Computed values

YBaCuFeO5 in P4mm, -0.5% biaxial strain in the (001) plane by GGA-PBE => lattice constant a 3.875 Å, lattice constant c 7.867 Å, density 5.983 g/cm³, mean distance to the nearest neighbour 2.077 Å, shortest distance from Ba to its first shell of neighbours 2.781 Å, longest distance from Ba to its first shell of neighbours 2.952 Å [experiment: unstrained YBaCuFeO5 (P4mm): a = 3.86, c = 7.64 Å]
BaSrNb2O6 in P4/mmm, at 3 GPa by GGA-PBE => lattice constant a 4.072 Å, lattice constant c 8.140 Å, density 6.235 g/cm³, mean distance to the nearest neighbour 2.194 Å, mean distance from the Nb site to its 6 nearest neighbours 2.036 Å
2H-SiC in P63mc, +0.75% biaxial strain in the (0001) plane by GGA-PBEsol => lattice constant a 3.099 Å, lattice constant c 5.039 Å, density 3.178 g/cm³, mean distance to the nearest neighbour 1.894 Å, shortest distance from C to its first shell of neighbours 1.894 Å, longest distance from C to its first shell of neighbours 1.899 Å [experiment: unstrained SiC (2H (wurtzite), P63mc): a = 3.08, c = 5.05 Å; unstrained SiC (α (2H), P63mc): density 3.18 g/cm³ (single crystal, whiskers)]
W₃Re in R-3m, No. 166 by GGA-PBEsol => lattice constant a 8.864 Å, lattice constant c 2.723 Å, density 19.84 g/cm³, mean distance to the nearest neighbour 2.715 Å